Simulation summary

r2SCAN run on Si11As4 in P-3m1 finished: density ρ = 3.03 g/cm³, E_compound − E_competing phases = 25 meV atom⁻¹, cohesive energy per atom = 4.23 eV/atom
r2SCAN run on CdO2 in P42/mnm finished: volume per atom = 12.9 Å³ per atom
TASK run on La12Sc7Ga12SbO48 in R-3 finished: computed energy difference ΔE_g between the smallest direct and fundamental band gaps in TASK = 0.05 eV
r2SCAN run on MgZnAl4S8 in F-43m, temperature: 300 finished: maximum directional lattice thermal conductivity at 300 K from the Boltzmann transport equation with r2SCAN = 9.73 W/mK, isotropic average of the lattice thermal conductivity tensor at 300 K without isotopic disorder (phonon Boltzmann equation, r2SCAN meta-GGA) = 9.85 W/mK, fractional four-phonon contribution to the inverse lifetime of heat-carrying phonons at 300 K from Boltzmann transport theory at the r2SCAN level = 3.8 %, phonon MFP at 50% of cumulative κ_L at 300 K from the Boltzmann transport equation with r2SCAN = 95.9 nm, r2SCAN phonon thermal conductivity in the a direction at 300 K from Boltzmann transport theory = 9.73 W/mK, b-axis lattice thermal conductivity at 300 K from the Boltzmann transport equation with r2SCAN = 9.73 W/mK
r2SCAN+rVV10 run on LiGaGe2Si5As2 in P2_1/m finished: r2SCAN phonon thermal conductivity in the a direction at 300 K from Boltzmann transport theory = 4.31 W/mK, b-axis lattice thermal conductivity at 300 K from the Boltzmann transport equation with r2SCAN = 5.17 W/mK, c-axis lattice thermal conductivity at 300 K from the Boltzmann transport equation with r2SCAN = 0.82 W/mK, phonon MFP at 50% of cumulative κ_L at 300 K from the Boltzmann transport equation with r2SCAN = 16.4 nm, isotropic average of the lattice thermal conductivity tensor at 300 K without isotopic disorder (phonon Boltzmann equation, r2SCAN meta-GGA) = 3.53 W/mK, fractional four-phonon contribution to the inverse lifetime of heat-carrying phonons at 300 K from Boltzmann transport theory at the r2SCAN level = 27.0 %
r2SCAN+U run on MgNiMnF6 in P-421m, (110) surface finished: ionization energy = 6.77 eV
r2SCAN run on LiAl3O4(OH)2 in R3m finished: largest squared coupling factor of the longitudinal thickness mode = 24.1 %, maximum longitudinal piezoelectric strain coefficient = 24.9 pC/N, largest e_33 over all crystal orientations = 8.06 C/m², maximum effective transverse piezoelectric coefficient e31,f = 1.70 C/m², maximum piezoelectric voltage constant g_33 = 28.9 mV m/N, maximum piezoelectric energy-harvesting FOM (e31,f)²/(ε_0ε_r) = 10.3 GPa
r2SCAN run on TlNi3ScHf3Te8 in Pm finished: shear elastic modulus = 13 GPa, Young's modulus = 32 GPa
HSE06 run on Mg6Se5S in C2/m finished: computed energy gap = 2.79 eV
r2SCAN run on ZnAl5Si in R3m finished: volume per atom = 15.4 Å³ per atom
r2SCAN run on In3HfO6 in R-3 finished: reflectance difference between polarizations at 633 nm = 1 points, mean imaginary relative permittivity ε″ due to interband transitions in the 800–2500 nm range = 4.4, average C_abs/V of a small sphere in water (λ = 700–1350 nm) = 25.6 μm² per μm³, average C_abs/V of a small sphere in water (λ = 400–700 nm) = 6.2 μm² per μm³
MPB, on r2SCAN+rVV10 with the gap of HSE06 run on Al2SbAs in P-4m2 finished: smallest distance between the centers of two waveguides for 1550 nm light = 1179 nm